Calculated properties

r2SCAN gives an O atom (bonded to 2 In and 1 Ga; 2.77 Å from the defect) at interstitial H (charge -1; as H on metal; nearest metals Zn at 1.7 Å, Zn at 1.7 Å, In at 2.5 Å, Ga at 3.0 Å and Zn at 3.2 Å) in amorphous In-Ga-Zn oxide (In:Ga:Zn = 2:1:1) (remark: not checked against measurements; a learned potential made the glass; usually not the lowest form at this charge; without the cell's charged background, about 0.2 eV higher per unit of positive charge; with the core hole its sign may differ) an initial-state O 1s core-level shift (CLS) from the mean O binding energy in the defect-free film of -0.49 eV and a defect-induced initial-state shift in the O 1s binding energy of the same atom of -0.20 eV.
r2SCAN gives an O atom (bonded to 1 In, 1 Ga and 1 Zn; 2.74 Å from the defect) at an O vacancy holding one H (charge -1; as H on metal; the missing O was bonded to 2 In and 1 Zn; nearest metals In at 2.0 Å, In at 2.1 Å, Zn at 2.4 Å, Ga at 2.8 Å and Ga at 2.9 Å) in amorphous InGaZnO4 (remark: not checked against measurements; a learned potential made the glass; metals trap two of the electrons, and in HSE06 such forms are almost never as stable as charge +1; without the cell's charged background, about 0.2 eV higher per unit of positive charge; with the core hole its sign may differ) an initial-state O 1s core-level shift (CLS) from the mean O binding energy in the defect-free film of 0.21 eV and a defect-induced initial-state shift in the O 1s binding energy of the same atom of 0.16 eV.
r2SCAN predicts that an O atom (bonded to 2 Ga; 3.86 Å from the defect) at an O vacancy holding two H (charge +2; as one H on metal and a hydroxyl; the missing O was bonded to 3 In and 1 Ga; nearest metals Ga at 1.7 Å, In at 2.3 Å, In at 2.6 Å, In at 2.9 Å and In at 3.3 Å) in amorphous In-Ga-Zn oxide (In:Ga:Zn = 3:1:1) (remark: not checked against measurements; a learned potential made the glass; without the cell's charged background, about 0.2 eV higher per unit of positive charge; with the core hole its sign may differ) has an initial-state O 1s core-level shift (CLS) from the mean O binding energy in the defect-free film of -0.35 eV and a defect-induced initial-state shift in the O 1s binding energy of the same atom of 0.27 eV.
r2SCAN predicts that an O atom (bonded to 1 In and 2 Ga; 2.55 Å from the defect) at interstitial H (charge -1; as H on metal; nearest metals Ga at 1.8 Å, Zn at 1.9 Å, In at 2.0 Å, Ga at 3.3 Å and Zn at 3.7 Å) in amorphous In-Ga-Zn-O (In:Ga:Zn = 2:2:1) (remark: not checked against measurements; a learned potential made the glass; usually not the lowest form at this charge; without the cell's charged background, about 0.2 eV higher per unit of positive charge; with the core hole its sign may differ) has an initial-state O 1s core-level shift (CLS) from the mean O binding energy in the defect-free film of 0.11 eV and a defect-induced initial-state shift in the O 1s binding energy of the same atom of 0.03 eV.
r2SCAN gives an O atom (bonded to 4 Zn; 2.98 Å from the defect) at an O vacancy holding one H (charge -1; as H on metal; the missing O was bonded to 1 In, 1 Ga and 2 Zn; nearest metals Zn at 1.6 Å, In at 1.6 Å, Zn at 2.1 Å, Zn at 2.4 Å and Ga at 2.9 Å) in amorphous In-Ga-Zn-O (In:Ga:Zn = 1:1:4) (remark: not checked against measurements; a learned potential made the glass; it may ionize in a larger cell; metals trap two of the electrons, and in HSE06 such forms are almost never as stable as charge +1; without the cell's charged background, about 0.2 eV higher per unit of positive charge; with the core hole its sign may differ) an initial-state O 1s core-level shift (CLS) from the mean O binding energy in the defect-free film of -0.38 eV and a defect-induced initial-state shift in the O 1s binding energy of the same atom of 0.09 eV.
r2SCAN gives an O atom (bonded to 3 In; 3.33 Å from the defect) at interstitial H (charge +1; as a hydroxyl; nearest metals In at 2.6 Å, In at 2.7 Å, Ga at 2.9 Å, In at 3.0 Å and Ga at 3.1 Å) in amorphous In-Ga-Zn-O (In:Ga:Zn = 3:1:2) (remark: not checked against measurements; a learned potential made the glass; without the cell's charged background, about 0.2 eV higher per unit of positive charge; with the core hole its sign may differ) an initial-state O 1s core-level shift (CLS) from the mean O binding energy in the defect-free film of 0.30 eV and a defect-induced initial-state shift in the O 1s binding energy of the same atom of 0.06 eV.
r2SCAN gives an O atom (bonded to 3 In and 1 Zn; 3.72 Å from the defect) at interstitial H (charge +1; as a hydroxyl; nearest metals Zn at 2.5 Å, In at 2.6 Å, In at 2.6 Å, Zn at 2.6 Å and Zn at 2.9 Å) in amorphous In-Zn oxide (In:Zn = 1:1) (remark: not checked against measurements; a learned potential made the glass; includes a lasting rearrangement of the glass; without the cell's charged background, about 0.2 eV higher per unit of positive charge; with the core hole its sign may differ) an initial-state O 1s core-level shift (CLS) from the mean O binding energy in the defect-free film of 0.20 eV and a defect-induced initial-state shift in the O 1s binding energy of the same atom of 0.05 eV.
r2SCAN predicts that an O atom (bonded to 2 Ga and 2 Zn; 3.92 Å from the defect) at interstitial H (charge +1; as a hydroxyl; nearest metals Zn at 2.6 Å, Zn at 2.7 Å, Zn at 2.8 Å, Zn at 3.0 Å and Zn at 3.0 Å) in amorphous oxide of Ga and Zn in the atomic ratio 1:5 (remark: not checked against measurements; a learned potential made the glass; includes a lasting rearrangement of the glass; without the cell's charged background, about 0.2 eV higher per unit of positive charge; with the core hole its sign may differ) has an initial-state O 1s core-level shift (CLS) from the mean O binding energy in the defect-free film of 0.85 eV and a defect-induced initial-state shift in the O 1s binding energy of the same atom of 0.09 eV.
r2SCAN gives an O atom (bonded to 2 Ga and 1 Zn; 3.73 Å from the defect) at an O vacancy (charge +2; the missing O was bonded to 1 Ga and 2 Zn; nearest metals Ga at 1.8 Å, Zn at 2.6 Å, Zn at 3.0 Å, Zn at 3.3 Å and Zn at 3.5 Å) in amorphous In-Ga-Zn-O (In:Ga:Zn = 1:3:6) (remark: not checked against measurements; a learned potential made the glass; includes a lasting rearrangement of the glass; without the cell's charged background, about 0.2 eV higher per unit of positive charge; with the core hole its sign may differ) an initial-state O 1s core-level shift (CLS) from the mean O binding energy in the defect-free film of 0.49 eV and a defect-induced initial-state shift in the O 1s binding energy of the same atom of 0.16 eV.
r2SCAN predicts that an O atom (bonded to 1 In, 1 Ga and 1 Zn; 3.58 Å from the defect) at an O vacancy holding two H (charge +2; as one H on metal and a hydroxyl; the missing O was bonded to 2 In and 1 Ga; nearest metals Ga at 1.9 Å, In at 2.1 Å, In at 2.2 Å, Ga at 3.2 Å and Ga at 3.2 Å) in amorphous In-Ga-Zn-O (In:Ga:Zn = 1:3:2) (remark: not checked against measurements; a learned potential made the glass; without the cell's charged background, about 0.2 eV higher per unit of positive charge; with the core hole its sign may differ) has an initial-state O 1s core-level shift (CLS) from the mean O binding energy in the defect-free film of -0.16 eV and a defect-induced initial-state shift in the O 1s binding energy of the same atom of 0.43 eV.
r2SCAN gives an O atom (bonded to 3 In and 1 Zn; 2.95 Å from the defect) at interstitial H (charge -1; as a hydroxyl; nearest metals Zn at 2.4 Å, Zn at 2.5 Å, Zn at 2.5 Å, Zn at 2.5 Å and Zn at 2.6 Å) in amorphous oxide of In and Zn in the atomic ratio 1:5 (remark: not checked against measurements; a learned potential made the glass; it may ionize in a larger cell; metals trap two of the electrons, and in HSE06 such forms are almost never as stable as charge +1; without the cell's charged background, about 0.2 eV higher per unit of positive charge; with the core hole its sign may differ) an initial-state O 1s core-level shift (CLS) from the mean O binding energy in the defect-free film of 0.09 eV and a defect-induced initial-state shift in the O 1s binding energy of the same atom of 0.20 eV.
r2SCAN predicts that an O atom (bonded to 1 Ga and 2 Zn; 1.81 Å from the defect) at interstitial H (charge -1; as a hydroxyl; nearest metals Zn at 2.4 Å, Zn at 2.4 Å, In at 2.7 Å, In at 2.7 Å and Ga at 2.7 Å) in amorphous In-Ga-Zn-O (In:Ga:Zn = 5:1:3) (remark: not checked against measurements; a learned potential made the glass; it may ionize in a larger cell; metals trap two of the electrons, and in HSE06 such forms are almost never as stable as charge +1; without the cell's charged background, about 0.2 eV higher per unit of positive charge; with the core hole its sign may differ) has an initial-state O 1s core-level shift (CLS) from the mean O binding energy in the defect-free film of 0.57 eV and a defect-induced initial-state shift in the O 1s binding energy of the same atom of -0.11 eV.